crystal; space group; case; theory; formation energy per atom [eV atom⁻¹]; experimental value
VAl; Cmmm; -; DFT-PBEsol; -0.21; -
Ca₂Pt₆Si₃; P6̄2m; -; DFT-r2SCAN; -0.94; -
half-Heusler ScPtSb; F4̄3m; -; r2SCAN+rVV10; -1.29; -
ZnTi₆N₄; P6₃/mmc; -; DFT-r2SCAN; -1.49; -
tetragonal CaTiO3; I4/mcm; -; DFT-r2SCAN; -3.43; CaTiO3 (Pnma): formation enthalpy -1660.6 kJ/mol (298 K)
Ca₃Pd₇C₂; R3̄m; -; DFT-r2SCAN; -0.30; -
LiUO2(PO4)·4H2O; P4/n; -; r2SCAN+rVV10; -1.86; -
Hf₄CN₃; R3̄m; -; DFT-PBEsol; -1.69; -
Ba2MgC6O6N6; R-3; -; DFT-r2SCAN; -1.32; -
NaReO₄; I4₁/a; -; DFT-r2SCAN; -1.98; formation enthalpy -1043.5 kJ/mol
NH₄MgPO₄·H₂O; Pc; non-spin-polarized; r2SCAN+U+rVV10; -1.63; -
Pt₅AlP; P4/mmm; -; DFT-r2SCAN; -0.66; -
2H-SnS2; P-3m1; -; r2SCAN+rVV10; -0.52; formation enthalpy -167 kJ/mol (298 K)
orthorhombic Bi₂SiO₅; Cmc2₁; -; r2SCAN+rVV10; -2.04; -
Mg₅Si₂O₈F₂; P2₁/c; -; DFT-r2SCAN; -3.22; -
scheelite-type CaSeO₄; -; -; r2SCAN+rVV10; -1.88; CaSeO4 (phase not stated): formation enthalpy -265.25 kcal/mol (298 K)
NaPt6Ge4; P-6m2; -; DFT-PBEsol; -0.48; -
ScMoO₂; C2/c; -; r2SCAN+U; -2.59; -
ScGa3N4; Cm; -; DFT-r2SCAN; -0.90; -
LiV₃O₃F₇; P1; -; r2SCAN+U; -2.90; -
Ti₆O₂N; P3̄1m; -; DFT-r2SCAN; -1.79; -
K2Te; Fm-3m; -; DFT-r2SCAN; -1.23; -
Ti₁₀Al₃Sb₃; P6̄2m; -; DFT-r2SCAN; -0.47; -
Mn₅Ni₈Sn₃; R3̄m; -; DFT-r2SCAN; -0.24; -